First-principles data

Formula & Symmetry & System & Theory & Remark & Result \\
\hline
Rh$_{6}$FeIr & P$\bar{3}$m1 & 2/2 SL & MACE-MPA-0 (machine-learned potential) & - & volume 14.0 Å³ per atom \\
U$_{2}$SbAsSe$_{2}$ & P2$_{1}$/m & 2/2 SL & r²SCAN & - & volume 24.7 Å³ per atom \\
TiCo2AsP & P3m1 & 3 + 3 superlattice & mBEEF & doubtful: it includes the strain energy of another functional's geometry & formation energy -0.61 eV per atom \\
ZrSeHI & - & sheet, two layers, parallel, Se over Zr & rev-vdW-DF2 & doubtful & ionization potential 3.24 eV \\
ordered RuCoCuAl$_{0.5}$Ga$_{0.5}$ & P4mm & 1/1 SL & HSE & - & calculated band gap 0.00 eV \\
NbPt$_{2}$ & Immm & - & WC & doubtful: it includes the strain energy of another functional's geometry & formation energy -0.73 eV per atom \\
LaLuK$_{2}$F$_{8}$ & P4/mmm & 2/2 SL & GGA-PBEsol & - & volume 15.7 Å³ per atom \\
Cd$_{3}$S$_{2}$Se & Cc & - & PET-MAD-S 1.6 (machine-learned potential) & - & volume 26.4 Å³ per atom \\
Sc$_{4}$AuCuAgCd & R3m & 1/1 SL & HSE12s & - & density of states within about 0.4 eV of the Fermi level 0.560 states/eV per atom \\
Co2Ni2SnSi & Pmc21 & 1 + 1 superlattice & MACE-MPA-0 (machine-learned potential) & - & shear modulus (Hill average) 58.21 GPa; Young's modulus (Hill average) 156.4 GPa; highest zone-centre vibration of the computed cell 344.4 cm⁻¹; Poisson's ratio (Hill average) 0.343; longitudinal speed of sound in a polycrystal 5.331 km/s; transverse speed of sound in a polycrystal 2.605 km/s \\
Pb$_{3}$Se$_{2}$I$_{2}$ & C2/m & - & GGA-PBEsol & - & hole mass (harmonic mean over directions) 0.374 m_e \\
Hf$_{2}$C & P$\bar{3}$m1 & - & SOGGA & - & density of states within about 0.4 eV of the Fermi level 0.702 states/eV per atom \\
Ni3Sb & P63/mmc & - & HSE & - & density of states within about 0.4 eV of the Fermi level 0.447 states/eV per atom \\
Cd1 Pb1 Zr6 & P4/mmm & 1/1 SL & LAK & doubtful: it includes the strain energy of another functional's geometry & formation energy -0.03 eV per atom \\
InGaSe2 & - & sheet & r2SCAN+D3(BJ) & doubtful & electron affinity 4.03 eV \\
LaYMnRh2 & Pmmn & 2 + 2 superlattice & r²SCAN & - & density of states within about 0.4 eV of the Fermi level 0.669 states/eV per atom; spin polarisation near the Fermi level -19.75 %; largest spin moment on one atom 4.050 μB \\
CaAsH & R3m & - & HSE & - & formation energy -0.76 eV per atom \\
BaAuAs & P6$_{3}$/mmc & - & MACE-MPA-0 (machine-learned potential) & - & volume 28.2 Å³ per atom \\
ZrVCN & Pmma & - & SevenNet-0 (machine-learned potential) & - & formation energy -0.84 eV per atom \\
PtAuIn3 & P2/m & 1 + 1 superlattice & GGA-PBEsol & - & formation energy -0.31 eV per atom \\
Hf2Fe3As2 & R3m & - & r²SCAN & - & hole mass (harmonic mean over directions) 0.427 m_e \\
TaWS$_{4}$ & R3m & 1/1 SL & optB88-vdW & - & density of states within about 0.4 eV of the Fermi level 0.346 states/eV per atom \\
TiTaNbCo & F$\bar{4}$3m & - & GGA-PBEsol & - & formation energy -0.09 eV per atom \\
PtNi4 & I4/m & - & GGA-PBEsol & - & volume 11.4 Å³ per atom \\